Q: What does DFT (r2SCAN) give for TlOsF6 in R-3?
A: The ρ is 6.66 g/cc, the formation energy ΔEcp relative to the most competing phases is -92 meV per atom and the E_coh is 4.04 eV atom⁻¹.

Q: What does r2SCAN+rVV10 give for Be3SiB2 in Ia-3?
A: The ρ is 2.49 g/cc and the E_coh is 4.91 eV atom⁻¹.

Q: What does DFT (r2SCAN) give for tetragonal Mn₃Ge?
A: The ρ is 7.68 g/cc, the formation energy ΔEcp relative to the most competing phases is -9 meV per atom, the E_coh is 3.55 eV atom⁻¹ and the D(EF) is 0.48 per eV per atom.

Task: estimate the r2SCAN+rVV10 result for Cs₂O in P4₂/mnm, No. 136.
Answer: ρ 4.63 g/cc and E_coh 2.57 eV atom⁻¹
In experiments on Cs2O (R-3m), the cohesive energy is 723 kJ/mol (atomization energy of the solid, per formula unit). In experiments on Cs2O (hexagonal, R-3m), the density is 4.65 g/cm³ (298 K).